{"formula": "BeSe2Zn", "sg": "I-42d, no. 122", "case": "Li_Zn center", "xc": "r2SCAN with HSE06 band edges", "remark": "further charges may be stable", "no. of unpaired e⁻ (charge 0)": 1, "no. of unpaired e⁻ (charge -1)": 0.00}
{"formula": "Ge0.867Zn0.133Te", "sg": "R3m, no. 160", "case": "disordered solid solution", "xc": "r2SCAN+rVV10", "mean nearest-neighbour Ge–Te distance [Å]": 2.81, "mean nearest-neighbour Zn–Te distance [Å]": 2.61}
{"formula": "HfTiO4", "sg": "P2/c", "case": "(10-1) surface, ending in O over HfTiO2, from the bulk band edges", "xc": "DFT (r2SCAN)", "VBM depth below vacuum [eV]": 6.75}
{"formula": "anatase titanium dioxide", "case": "Mn interstitial migration, triply positive, unpaired electrons: 4", "xc": "hybrid DFT (HSE06)", "3D migration barrier [eV]": 1.01}
{"formula": "zinc-blende GaAs", "sg": "F-43m", "case": "B on Ga's site next to Ga on As's site", "xc": "hybrid DFT (HSE06)", "remark": "B_Ga–Ga_As can rearrange into a lower defect; another spin is within 0.1 eV", "spin magnetic moment in the 0 charge state [μ_B]": 0}
{"formula": "sodium triniobate (NaNb3O8)", "sg": "Ibam, no. 72", "case": "(101)-oriented surface, top layer half a plane of O, then O", "xc": "DFT (r2SCAN)", "surface energy γ [J m⁻²]": 1.03}
{"formula": "ordered zinc-blende GeSi", "case": "B interstitial migration, singly negative", "xc": "hybrid DFT (HSE06)", "3D migration barrier [eV]": 0.80}
{"formula": "MnPtSb", "sg": "F-43m, no. 216", "case": "(110)-oriented surface, top layer MnPtSb, then MnPtSb", "xc": "DFT (r2SCAN)", "surface energy γ [J m⁻²]": 1.12}